First-principles data

| crystal | space group | system | method | CBM depth below vacuum [eV] |
|---|---|---|---|---|
| Cd$_2$PI | P3m1 | (11$\bar{2}$0) face, 6.5 Å film | r2SCAN | 3.69 |